DFT results

[vdW-DF] Sn4Zn4Te3Se5 [Cm] (remark: doubtful: it includes the strain energy of another functional's geometry): E_rel (reference: Cmm2 ordering, 58% unlike pairs) = -8.985 meV per atom